Q: What does AM05 give for tetragonal MgCdTe₂ (magnesium cadmium telluride) (P4/mmm)?
A: The DOS near E_F (about ±0.2 eV) is 0.341 states/eV per atom and the Fermi velocity averaged over the Fermi surface is 3.970 10⁵ m/s.

Task: estimate the HSE06 result for tetragonal RuCo₂Ir₂ZnGa₂ (P4mm).
Answer: magnetization M 0.62 μB per atom